formula & system & method & remark & result \\
\hline
Mo(110), with half a layer of O in threefold hollows (2×1) & O atom (bonded to Ru, and to 3 Mo of the surface; one of 3 alike) of intact adsorbed RuO4, coverage 0.89 per nm² & PBEsol ΔSCF on r2SCAN+rVV10 geometries & not checked against measurements; partly dissociated, with a bond stretched by over 18%; at best metastable, as a reacted form is lower; a bond of the surface opens & ΔEB(O 1s) relative to Ru-bonded O in RuO4 gas with the surface's pre-adsorption work function added -3.36 eV \\
HfO2/Si(001) & O atom (bonded to 3 Hf at 2.10 to 2.14 Å; 3.4 Å from the defect's centre; 2.3 Å into the amorphous HfO2 from the interface) at a Si dangling bond (backed by three Si) with P in place of the Si (charge 0; 0.5 Å into the Si from the interface) in a stack & r2SCAN ΔSCF on HSE06 geometries & atoms' shifts narrowly missed their lab check; one small model of the interface & core-level shift (CLS) of O 1s from its mean binding energy inside the pristine (defect-free) amorphous HfO2 -0.09 eV \\